Calculated properties

Compound  Symmetry  System  Functional  Remark  Result
pristine Ru(0001) compared to a-SiO₂ with a surface OH density of 4.1 per nm²  -  initial uptake of (2,4-dimethylpentadienyl)(ethylcyclopentadienyl)ruthenium after the inhibitor (dimethylamino)trimethylsilane (100 Pa; a full layer wherever it stays), precursor pressure at the surface 10 Pa  transition-state theory on optB88-vdW//r2SCAN+rVV10 (no better than guessing on published processes)  r2SCAN+rVV10 missed its lab check on sticking probabilities; first steps on ideal surfaces, not a film's selectivity; one patch of a glass that a learned potential made; the slab has a lower form; this approach missed its lab check on selectivity; uptake on Ru(0001) may be too high; uptake on SiO2 is rough  log10 uptake rate on Ru(0001) minus log10 uptake rate on SiO₂ at 150 °C 19.7; log10 uptake rate on Ru(0001) minus log10 uptake rate on SiO₂ at 250 °C 16.0
Si(001)–SiO₂ interface model 2  -  Si atom (bonded to 3 O at 1.61 to 1.65 Å and 1 Si at 2.56 Å; 1.3 Å from the defect's centre; 1.5 Å into the amorphous SiO2 from the interface) at an O vacancy (charge 0; 0.2 Å into the amorphous SiO2 from the interface) in a stack  PBEsol ΔSCF on HSE06 geometries  atoms' shifts narrowly missed their lab check; one small model of the interface; the frozen core made Si's shifts 12% too large in test molecules  Si 2p CLS vs. the same atom with the defect absent -0.84 eV; Si 2p binding-energy shift excluding final-state screening, vs. the same atom with no defect 0.14 eV; final-state (screening) contribution to the Si 2p binding energy shift relative to the same atom in the defect-free structure -0.98 eV
α-PdCl2(110)  -  vacancy left by removing a top Pd atom (originally bonded to 4 Cl) and 2 Cl, 1.55 nm² cell  HSE06-D3(BJ)//r2SCAN+rVV10  not checked against measurements  change in energy once the other metal atoms can change sites -1.17 eV
the reaction CN* → C* + N* on Mo/Si-terminated tetragonal MoSi2(110)  -  -  harmonic transition-state theory on optB88-vdW//rev-vdW-DF2  the same calculation in rev-vdW-DF2 missed its lab check on barriers  log10 kf(200 °C) in s⁻¹ -1.4; log10 kf(300 °C) in s⁻¹ 1.0; log10 kf(400 °C) in s⁻¹ 2.8; log10 of the reverse rate constant in s⁻¹ at 300 °C, per site at unit coverages -10.8
F-terminated Si₀.₅Ge₀.₅(100)-(2×1) surface with one F per dimer atom  -  etch step (*Si)2(*SiF)GeF + F2(g) → (*Si)2GeF2 + *SiF2 (F2 breaking the Ge-Si dimer bond), starting geometry around one Ge atom: Ge-F bond of 1.74 Å, Ge-Si bonds of 2.40, 2.41 and 2.46 Å, in a cell of 1.22 nm²  r2SCAN+rVV10  one random arrangement of the alloy  new Ge–F bond length in the product 1.72 Å; new Si–F bond length in the product 1.58 Å
O-vacancy defect in a-In-Ga-Zn-O of metal composition In:Ga:Zn = 2:1:3 (atomic)  -  realization no. 1 of the 162-atom cell, electron chemical potential at the CBM, atomic reference ½O₂  r2SCAN  a learned potential made the glass; not checked against measurements  formation energy E^f[X^q] of the lowest-energy site, q = +2 1.02 eV
In-Ga-O in the amorphous phase (In:Ga at. ratio 2:1)  -  In atom (bonded to 5 O; to 6 O without the defect; 2.71 Å from the defect) at an O vacancy (charge +2; the missing O was bonded to 3 In and 1 Ga; nearest metals In at 2.1 Å, Ga at 2.1 Å, In at 2.4 Å, In at 2.7 Å and Ga at 3.1 Å)  HSE06 on r2SCAN geometries  such values missed their lab check, which had only other elements; a learned potential made the glass  C_Q(¹¹⁵In) 263 MHz
slab of Mo(110) with preadsorbed O (0.50 ML, 2×1 pattern, threefold hollow positions) and 7.2 F atoms subsequently adsorbed per nm²  -  removal of one surface atom as Mo(g), in-plane supercell area: 1.12 nm2  RPBE//r2SCAN+rVV10  not checked against measurements; a rebuilt layer, which a real surface needn't reach; an upper bound  energy of removal at the most favourable site found, using surface ligands where any are needed 6.20 eV
t-phase (P42/nmc) ZrO₂ with La dopants on 6.25% of cation sites and both compensating (1.56%) and uncompensated (3.12%) vacancies on the O sublattice  -  relaxed lattice parameters and positions (zero stress), one Zr₃₀La₂O₆₁ SQS, no configurational averaging  r2SCAN  not checked against measurements  average ion-clamped dielectric constant ε∞ 5.47
free pair of neutral indium and cesium atoms  -  lowest state found, head-on (180° c.m. scattering), c.m. energies  scalar-relativistic CCSD(T)  not checked against measurements  classical turning point at 1000 eV 0.741 Å; classical turning point at 3000 eV 0.533 Å
diamond cubic Si  Fd-3m  N–O complex (Nᵢ–Oᵢ), energetically preferred configuration in each charge state  HSE06  -  ε(+1/-1) − Ev 1.05 eV; pressure coefficient of the (+1/-1) charge transition level with respect to the valence band edge -4 meV/GPa; pressure derivative of the (+1/-1) level depth below the conduction-band minimum -13 meV/GPa
Hf in place of one Ru atom in the top plane of the stepped Ru(10-15) surface  -  -  BEEF-vdW on rescaled rev-vdW-DF2 geometries  the same calculation in rev-vdW-DF2 missed its lab check on pure metals  ΔE_sub (Hf from Hf(s), Ru to Ru(s)) -1.65 eV; impurity segregation energy, E(this site) − E(same site type 3.9 Å deep) -0.70 eV
In-Ga-O in the amorphous phase (In:Ga at. ratio 1:2)  -  Ga atom (bonded to 4 O; 3.18 Å from the defect) at interstitial H (charge -1; as a hydroxyl; nearest metals In at 2.6 Å, In at 2.7 Å, Ga at 2.9 Å, Ga at 3.0 Å and Ga at 3.2 Å)  r2SCAN  not checked against measurements; a learned potential made the glass; metals trap two of the electrons, and in HSE06 such forms are almost never as stable as charge +1; includes a lasting rearrangement of the glass; without the cell's charged background, about 0.2 eV higher per unit of positive charge; with the core hole its sign may differ  Ga 1s BE shift (initial state only) vs. mean Ga BE of the defect-free film -0.47 eV; ΔEB(Ga 1s, initial state) with respect to the same site in the defect-free cell -0.17 eV
gas-phase reaction Mo(cyclo[CH2CHCHCHCHCHCH])(CO)2 + B(OH)(OSiH3)2 → MoH(cyclo[CH2CHCHCHCHCHCH])(OB(OSiH3)2)(CO)2  -  second reactant: a molecular model of boron's hydroxyl; surface modeled: silica  transition-state theory with Eckart tunneling on r2SCAN-D4//ωB97X-D3(BJ)  not checked against measurements  log10 k_HPL at 100 °C (k in cm³/molecule/s) -14.3; log10 k_HPL at 200 °C (k in cm³/molecule/s) -14.7; log10 k_HPL at 300 °C (k in cm³/molecule/s) -15.0; log10 k_HPL at 400 °C (k in cm³/molecule/s) -15.1
monoclinic HfO₂  -  Hf-site Sr (Sr_Hf), net spin moment: 0 μB for charge 0, 1 μB for charge -1, metastable defect configuration for charge -1  DD-r2SCAN  one charge is never the lowest (negative U); such values missed their lab check  ΔE_rel at q = -1, initial geometry q = 0 4.30 eV
bare bixbyite Y2O3(111)  -  O atom (in ClMoO2; bonded to Mo, and to Y of the surface) of reacted MoO2Cl2 (split into ClMoO2 (on O and Y) and Cl (on Y)), coverage 0.52 per nm²  r2SCAN on r2SCAN+rVV10 geometries  other products may be lower  ground-state Bader charge of O -0.97 e
N_O in a-InGaZnO₄ (cooling rate 270 K/ps)  -  original O-site coordination: 1 Zn + 2 In at 1.93, 2.06 and 2.13 Å, respectively  DD-PBE0  a learned potential made the glass; not checked against measurements, and a related check on crystals missed; a single hole may be bound too weakly; one site in one model  Ec − ε(0/-1) 0.27 eV; ε(0/-1) − Ev 3.15 eV
rock-salt TiC  -  C-site Cl (Cl_C)  PBEsol  not checked against measurements  relaxation volume ΔV_rel 9.8 Å^3; slope of the defect formation energy versus biaxial strain in the (001) plane (tensile positive) -254 meV/%; slope of defect formation energy vs. axial tensile strain, uniaxial stress in the [100] direction -104 meV/%
normal-density amorphous SiO₂ generated by bond switching  -  reaction Si-O + H2O → Si-OH + H-O of one molecule with one Si-O bond, site selected as typical, Si–O distance 1.61 Å, first shell of 4 O for the attacked Si and 2 Si for the leaving O, Si–O–Si = 166°  PBE0-D3(BJ) on r2SCAN+rVV10 geometries  the same calculation in r2SCAN+rVV10 missed its lab check on reaction energies; the glass is a bond-switching model; other bonds change too; the attacked bond doesn't fully break  overall reaction energy from the free gas molecule and guest-free glass to the product (negative if downhill) 0.48 eV
isolated Mo adatom on C2/m-phase Al₈Mo₃(001) with Al surface termination  -  ideal cleavage, energetically preferred termination, indexed in the cell with β = 101°  PBEsol  the same calculation in r2SCAN missed its lab check on pure metals' adatoms; uses lower magnetic states in which it wasn't relaxed  migration energy barrier in the [0-10] direction 1.18 eV; E_f + Em, diffusion ∥ [0-10], stoichiometric, 300 °C 2.13 eV
+2 charge state of the peroxide created when holes self-trap in amorphous 1:3:2 In-Ga-Zn oxide  -  charge +2, as a peroxide ion, with O bonded to Ga at 2.08 Å, In at 2.16 Å, and O bonded to Ga at 1.96 Å, Ga at 2.05 Å, Zn at 2.45 Å  r2SCAN  a learned potential made the glass; the holes would rather be in the valence band  bond length d(O-O) 1.498 Å; harmonic wavenumber of the highest localised defect vibration (host immobilised) 830 1/cm; average Bader effective charge of the O in question -0.71 e
rearranged form of bare β-Ga2O3(010), after adsorbing 7.3 HBr per nm²  -  removal of one surface atom as H2O(g), 1.37 nm² cell  rev-vdW-DF2//r2SCAN+rVV10  not checked against measurements; a rebuilt layer, which a real surface needn't reach; an upper bound  energy of removal at the most favourable site found, using surface ligands where any are needed 1.81 eV
otherwise H-terminated Ge(110)  -  reaction GeH4(g) → GeH3* + H* (dissociative adsorption) at two bonded surface atoms (bare Ge and bare Ge), 1.36 nm² simulation cell  RPBE//r2SCAN+rVV10  not checked against measurements  energy of adsorption before reaction, with negative values for bound states 0.18 eV; reaction energy relative to the separated reactants -0.90 eV
Mg/Si co-doped rocksalt AlN with 25% Mg and 25% Si on the cation sites  -  relaxed lattice parameters and positions (zero stress), one Al₂₄Mg₁₂Si₁₂N₄₈ SQS, no configurational averaging  HSE06 on r2SCAN+rVV10 geometries  this method missed its lab check  computed band gap (counting any defect levels) 4.95 eV
gaseous WCl5(OMe2)⁺  -  singlet, cation of: pentachloro(dimethyl ether)tungsten  ωB97X-D3(BJ)  -  net Hirshfeld charge on the W atom 0.63 e; lowest Hirshfeld (stockholder) charge at any one chlorine centre -0.01 e; maximum Hirshfeld atomic charge q_max(Cl) 0.09 e; Hirshfeld charge on the dimethyl ether ligand 0.32 e
a bilayer of α-In2Se3-type In2S3 (fourfold side down) on α-In2Se3-type In2S3 (fourfold side up) midway between AcBbA BcCaB and AcBbA CaAbC stacking  -  sites lettered from the bottom, anions in capitals, doped by two symmetric gates, carriers at 300 K, atoms held fixed  LDA  not checked against measurements  electronic free energy relative to AcBbA BcCaB stacking with 3×10¹³ electrons per cm² 20.14 meV per unit cell
Ga-substituted AlN in the layered hexagonal phase, kept flat, with Ga at 83.3% cation-site occupancy  -  relaxed lattice parameters and positions (zero stress), one Ga₄₀Al₈N₄₈ SQS, no configurational averaging  r2SCAN  not checked against measurements  energy referenced to the wurtzite polymorph 469.8 meV per formula unit
gas-phase reaction ReCp(C2Me2)(CO)2 → ReCp(CO)2 + butyne  -  C2Me2: 2-butyne, butyne: 2-butyne  ωB97M(2)//PBE0-D3(BJ)  not checked against measurements  BDE at 298 K 218.2 kJ/mol
gaseous i-C3F7OCH3⁻  -  doublet, in loosely held pieces, anion of: heptafluoroisopropyl methyl ether  ωB97X-D3(BJ)  -  net Hirshfeld charge on the O atom -0.41 e; lowest Hirshfeld (stockholder) charge at any one fluorine centre -0.21 e; maximum Hirshfeld atomic charge q_max(F) -0.10 e; Hirshfeld spin population on the O atom 0.00; Hirshfeld spin density on each fluorine atom 0.00
the gas-phase reaction Ir(guan)3 → Ir(guan)2 + guan  -  guan: N,N'-diisopropyl-2-dimethylamidoguanidinato  PBE0-D3(BJ)  -  d_reactant(Ir-N), leaving ligand 2.105 Å; total Wiberg-Mayer bond order to the leaving ligand 0.90; Σq_Bader over the atoms of the leaving ligand, reactant state -0.43 e; De (frozen fragment geometries) 539 kJ/mol
carbon atom replacing tellurium in a free-standing GaTe monolayer  -  -  HSE06  such sites, shapes and spins missed their lab check  M_tot (spin only, q = -1) 1 Bohr magnetons; nearest-neighbour C–Ga distance in charge state -1 1.98 Å; net Bader charge of C in the -1 charge state -1.24 e; M_tot (spin only, q = -2) 0.0 Bohr magnetons; nearest-neighbour C–Ga distance in charge state -2 1.93 Å; net Bader charge of C in the -2 charge state -1.44 e
acetic acid adsorbed on amorphous Al2O3 with 7.2 OH per nm²  -  molecularly adsorbed at 0.90 per nm²  r2SCAN+rVV10  one small patch, and a learned potential made the glass; the surface is metastable, as it has a lower form  shortest O-Al bond length between adsorbate and surface 1.90 Å; r_min(H···O), hydrogen bond O–H···O with adsorbate as H donor 1.50 Å; largest-magnitude change in O-H bond length on adsorption (signed) 0.085 Å; largest-magnitude change in C-O bond length on adsorption (signed) -0.070 Å; largest C-C bond length change, adsorbed minus free molecule -0.005 Å